DFT results

GGA-PBEsol run on (100)-oriented Ca2In3 surface (space group Fdd2, no. 43), d_slab = 10.8 Å finished: E_surf = 0.77 J m⁻²
r²SCAN run on Cd4ZnSTe4 (space group R3m), (11-20) surface, 6.6 Å film finished: E_surf = 0.29 J m⁻²
r²SCAN run on WAlO4 (space group Cmmm), (100) surface, 15.9 Å film finished: E_surf = 2.47 J m⁻²
HSE12s run on (101)-oriented Ti2Ni2Ga surface (space group P4/mbm, no. 127), d_slab = 9.6 Å (remark: doubtful: it includes the strain energy of another functional's geometry) finished: E_surf = 2.15 J m⁻²
HSE run on (110)-oriented SrY2Te4 surface (space group Cmcm, no. 63), d_slab = 8.3 Å finished: E_surf = 0.42 J m⁻²
GGA-PBEsol run on (010)-oriented TiCo3Al2 surface (space group Cmmm, no. 65), d_slab = 12.2 Å finished: E_surf = 2.28 J m⁻²
HSE12s run on (001)-oriented YIrSn surface (space group Pnma, no. 62), d_slab = 11.9 Å (remark: doubtful: it includes the strain energy of another functional's geometry) finished: E_surf = 1.51 J m⁻²
r²SCAN+SOC run on (001)-oriented Pt8Sn surface (space group I4/mmm, no. 139), d_slab = 5.9 Å (remark: doubtful: it includes the strain energy of another functional's geometry) finished: E_surf = 1.81 J m⁻²